Computed values

Ne/1H-WS2 (one Ne atom, pristine free-standing monolayer); transition-state theory on HSE06-D3(BJ) on r2SCAN+rVV10 geometries (remark: not checked against measurements; rough, by a factor of ten or more; no tunnelling); per-pore rate of crossing the membrane barrier as log₁₀(r/s⁻¹), from the free gas at 25 °C and 1 bar: -152.6; per-pore rate of crossing the membrane barrier as log₁₀(r/s⁻¹), from the free gas at 400 °C and 1 bar: -64.3
one He atom on free-standing monolayer h-BN with a single B vacancy; transition-state theory on rev-vdW-DF2 on r2SCAN+rVV10 geometries (remark: not checked against measurements; rough, by a factor of ten or more; no tunnelling); per-pore rate of crossing the membrane barrier as log₁₀(r/s⁻¹), from the free gas at 25 °C and 1 bar: -27.0; per-pore rate of crossing the membrane barrier as log₁₀(r/s⁻¹), from the free gas at 400 °C and 1 bar: -8.2
one Se atom on defective freestanding ML 1H-WS2 (single S vacancy in the top plane); transition-state theory on RPBE-D3(0) on r2SCAN+rVV10 geometries (remark: not checked against measurements; bonds of the sheet break open; the guest pulls one of the sheet's atoms from its place; the atom probably desorbs more easily than it passes; rough, by a factor of ten or more; no tunnelling); log10 of the rate of crossing the barrier through the sheet in s⁻¹ (from where it lands from above, 25 °C): -124.2; log10 of the rate of crossing the barrier through the sheet in s⁻¹ (from where it lands from above, 400 °C): -48.1
one P atom on free-standing pristine monolayer h-BN; transition-state theory on rev-vdW-DF2 on r2SCAN+rVV10 geometries (remark: not checked against measurements; bonds of the sheet break open; the guest pulls one of the sheet's atoms from its place; the atom probably desorbs more easily than it passes; assumes that the spin changes freely; rough, by a factor of ten or more; no tunnelling); lg(k_cross/s⁻¹) for the barrier through the sheet (from the landing site, 25 °C): -85.6; lg(k_cross/s⁻¹) for the barrier through the sheet (from the landing site, 400 °C): -32.3
one B atom on pristine 2D SiO2 (freestanding hexagonal bilayer); transition-state theory on RPBE-D3(0) on r2SCAN+rVV10 geometries (remark: not checked against measurements; rough, by a factor of ten or more; no tunnelling); lg(k_cross/s⁻¹) for the barrier through the sheet (from the landing site, 25 °C): 8.8; lg(k_cross/s⁻¹) for the barrier through the sheet (from the landing site, 400 °C): 10.8
S/V_C-graphene (one S atom, single vacancy, free-standing sheet); transition-state theory on HSE06-D3(BJ) on r2SCAN+rVV10 geometries (remark: not checked against measurements; only between two bound sites, not for getting free; rough, by a factor of ten or more; no tunnelling); lg(k_cross/s⁻¹) for the barrier through the sheet (from the landing site, 25 °C): -28.4; lg(k_cross/s⁻¹) for the barrier through the sheet (from the landing site, 400 °C): -5.4
pristine freestanding hexagonal SiO2 bilayer with one NH3 molecule on it; transition-state theory on r2SCAN+rVV10 (remark: not checked against measurements; rough, by a factor of ten or more; no tunnelling); per-pore rate of crossing the membrane barrier as log₁₀(r/s⁻¹), from the free gas at 25 °C and 1 bar: -9.7; log10 of the pre-exponential factor in s⁻¹ for permeation per pore from the gas at 1 bar and 25 °C: 3.5; per-pore rate of crossing the membrane barrier as log₁₀(r/s⁻¹), from the free gas at 400 °C and 1 bar: -1.3; log10 of the pre-exponential factor in s⁻¹ for permeation per pore from the gas at 1 bar and 400 °C: 4.5
Xe/graphene (single atom, free-standing sheet, C₆-ring vacancy with its 6 edge atoms replaced by N); transition-state theory on HSE06-D3(BJ) on r2SCAN+rVV10 geometries (remark: not checked against measurements; rough, by a factor of ten or more; no tunnelling); per-pore rate of crossing the membrane barrier as log₁₀(r/s⁻¹), from the free gas at 25 °C and 1 bar: -28.0; per-pore rate of crossing the membrane barrier as log₁₀(r/s⁻¹), from the free gas at 400 °C and 1 bar: -9.2